Computed values

r²SCAN+rVV10 predicts that ordered CrSe0.25S0.75 in I4/mmm has an E_f of -0.8 eV per atom.

DFT (r2SCAN) gives Er5Pd2Au in Cmcm an E_f of -0.7 eV per atom.